A sheet of Mg2SiSe6S was studied in DFT-PBE, where its lattice parameter along the a axis equals 6.773 Å, its ⟨dNN⟩ equals 2.407 Å and its thickness between the outermost atoms equals 3.596 Å.
Within PBE+D3(BJ), ReWS2Se2 (P3m1) is found to have a lattice parameter along the a axis of 3.182 Å, a cell parameter along the c axis of 12.48 Å, a calculated density of 8.982 g/cm^3 and a ⟨dNN⟩ of 2.441 Å.